- Sc4Co3Zn in P4/mmm, In substituting for Zn, 1 in 4: PBEsol substitution energy -0.1 eV
- AlAs$_4$GaIn$_2$ in No. 121, Pb dopant on a Ga site, 1 in 5: r2SCAN (remark: doubtful) substitution energy 1.4 eV
- Rh$_2$ScSi$_2$ in No. 139, Ni dopant on a Rh site, 1 in 10: TM (remark: doubtful: it includes the strain energy of another functional's geometry) substitution energy 0.8 eV
- rhombohedral AlLaO$_3$ in No. 167, Ru dopant on an Al site, 1 in 8: r2SCAN+D3(BJ)-ATM (remark: doubtful: the run may have ended in a false, metastable or unconverged electronic or spin state) substitution energy 7.0 eV
- AlB2-type B$_2$Y, F dopant on a B site, 1 in 36: r2SCAN substitution energy -1.3 eV
- Ru$_5$Sc$_6$Sn in No. 12, La dopant on a Sc site (9-fold site), 1 in 12: r2SCAN+SOC (remark: doubtful: it includes the strain energy of another functional's geometry) substitution energy 1.7 eV
- SrSb2 in P21/m, Zr substituting for Sr, 1 in 8: PBEsol substitution energy 1.2 eV
- A15 Mo$_3$Si in No. 223, Mn dopant on a Si site, 1 in 8: MACE-MPA-0 (machine-learned potential) substitution energy 1.1 eV